Simulation summary

| Compound | System | Method | Remark | Result |
|---|---|---|---|---|
| ferroelectric orthorhombic HfO2 | pair made of F at the O position and C at the O position, charge +2, spin 1/2, on the O site with 3 Hf at a mean 2.10 Å and the O site with 3 Hf at a mean 2.10 Å, about C1 symmetry, nucleus: O with 1 C at 1.43 Å and 2 Hf at 2.06 to 2.19 Å, 1.43 Å from the atom with the most spin | r2SCAN on HSE06 geometries | the electron may be partly the host's own; in a test radical the isotropic part was over 25% off the all-electron value | isotropic ¹⁷O HFCC -28.8 MHz; axial component of the ¹⁷O hyperfine tensor, (A∥ − A_iso)/2 -22.1 MHz |
| corundum (Al2O3) | pair made of Mg at the Al position and Mg at the Al position, charge 0, spin 1, about Ci symmetry, nucleus: O with 4 Al at 1.87 to 2.04 Å, 2.51 Å from the atom with the most spin, mean of 2 alike | DD-PBE0 on HSE06 geometries | - | isotropic ¹⁷O HFCC -8.71 MHz; axial component of the ¹⁷O hyperfine tensor, (A∥ − A_iso)/2 -9.86 MHz; atomic spin population (Voronoi partitioning) 0.110 electrons |